Be3Cd3Se5Te (#156) by optB88-vdW (remark: doubtful: it includes the strain energy of another functional's geometry) => formation energy -0.57 eV atom⁻¹
Zr2TaRh (P4/mmm), on the lattice of Ti2TaRh by r²SCAN => calculated energy band gap 0.00 eV
Cd2MgC3N6 (#12) by PBEsol => bulk modulus K 99 GPa
MoInO4F (#12), uniaxially strained by -1.5% along [001] by r²SCAN => average volume per atom 16.9 Å^3/atom